crystal & space group & functional & result \\
\hline
Cs$_2$Co$_2$O$_5$ & Aea2, #41 & r²SCAN+U & mass per unit volume 3.98 g/cm3 \\
Cs$_2$PtH$_2$ & I4/mmm, #139 & r²SCAN+rVV10 & mass per unit volume 6.12 g/cm3; ΔE vs. competing phases -24 meV atom⁻¹; atomization energy per atom 2.86 eV/atom \\